Calculated properties

trigonal B4N2PAs(11-20) surface [P3m1], 5.9 Å film | DFT-LDA (remark: doubtful: the cells may differ in a second way, such as a distortion that only some of them made, so their differences needn't come from the stated change) | electron affinity 4.14 eV
orthorhombic Li2HOI(001) surface [Pnma], 13.0 Å film | HSE06@PBE | electron affinity 1.71 eV
1T-hafnium(IV) selenide, atomically thin sheet, 3 layers | PBE+D3(BJ) | cleavage energy Ecl 0.47 J m-2
rhombohedral GaAl4As5 [R3m] | GGA-PBE | harmonic mean of the directional hole effective masses 0.188 mₑ | Voigt–Reuss–Hill shear modulus 40.03 GPa | Young's modulus (Voigt–Reuss–Hill average) 99.92 GPa
trigonal PtPBr [P3m1], atomically thin sheet, 5 layers | PBE+D3(BJ) | calculated Eg (direct) 1.167 eV
θ-tantalum(III) nitride(11-20) surface, 4.4 Å film | GGA-PBEsol | workfunction 4.21 eV; vs experiment: TaN (phase not stated): work function = 4.3 eV (film, approximate, gate metal)
orthorhombic Zr4Co2FeNiIn2 [Amm2] | WC | electronic DOS in a window of about ±0.4 eV centered on the Fermi energy 0.901 states/eV per atom
rhombohedral BiSbSe3 [R3m] | PET-MAD-S 1.6+D3(BJ) (machine-learned potential) | c44 21.82 GPa | polycrystalline Poisson's ratio ν (Hill average) 0.260
W2S3Se [P3m1], neutral Se-on-W antisite (next to 6 S), 24-atom cell, from the pure elements | GGA-PBE (remark: doubtful: it includes the strain energy of another functional's geometry) | E_f 6.33 eV
triclinic Cd6ZnHgSe8 [P1] | r²SCAN | conduction-band effective mass 0.08 mₑ
wurtzite indium mononitride(11-20) surface [P6_3mc], 5.4 Å film | PBE+D3(BJ) (remark: doubtful: it includes the strain energy of another functional's geometry) | surface energy γ 1.59 J m-2
monoclinic Pd3PtGe4 [Pm] | SevenNet-0 (machine-learned potential) | Voigt–Reuss–Hill shear modulus 18.10 GPa | Young's modulus (Voigt–Reuss–Hill average) 51.46 GPa | highest zone-center phonon frequency of the computed cell 192.1 cm⁻¹ | PtGe–PdGe mixing energy (Pnma endmembers as reference) -2.357 meV/atom
Zn3SeTe2 [C222] | HSE06@PBE | calculated VBM–CBM gap 1.99 eV
chalcopyrite silver selenogallate(110) surface [I-42d], 4.3 Å film | GGA-PBE | E_vac − E_VBM 6.00 eV
tetragonal Hf2RuNi(110) surface [P4/mmm], 9.1 Å film | GGA-PBE | average distance from each atom to its closest neighbor 2.639 Å | separation of the film's two opposite outermost atomic planes 6.946 Å | separation of the closest pair of atoms 2.590 Å
trigonal Ga2AlPAs2(11-20) surface [P3m1], 4.0 Å film | HSE06@PBE | calculated Eg (direct) 2.623 eV